{"compound": "EuCuO2", "space_group": "R-3m", "method": "r2SCAN+U", "total magnetic moment per atom [μB per atom]": 1.50}
{"compound": "MoFe2ZnN", "space_group": "P4/mmm", "method": "r2SCAN", "total magnetic moment per atom [μB per atom]": 0.00}
{"compound": "triclinic Li2SrPuBr8", "space_group": "No. 2", "method": "r2SCAN+rVV10", "total magnetic moment per atom [μB per atom]": 0.33}
{"compound": "YNb2Ni9", "space_group": "R-3m", "method": "r2SCAN", "total magnetic moment per atom [μB per atom]": 0.21}
{"compound": "monoclinic Fe2SbCl8", "space_group": "No. 12", "method": "r2SCAN+U+rVV10", "total magnetic moment per atom [μB per atom]": 0.00}
{"compound": "tetragonal MnRh3Zn4", "space_group": "No. 123", "method": "r2SCAN", "total magnetic moment per atom [μB per atom]": 0.50}
{"compound": "Co2Rh5Ir3", "space_group": "C2/m", "method": "r2SCAN", "total magnetic moment per atom [μB per atom]": 0.00}
{"compound": "orthorhombic Ag2MnGeTe4", "space_group": "No. 31", "method": "r2SCAN+rVV10", "total magnetic moment per atom [μB per atom]": 0.00}